Computed values

SrLi₃ (Fm3̄m) | DFT-PBE (remark: doubtful: it includes the strain energy of another functional's geometry) | mixing enthalpy (reference states: Sr and Li, both in space group Im3̄m) 42.46 meV atom⁻¹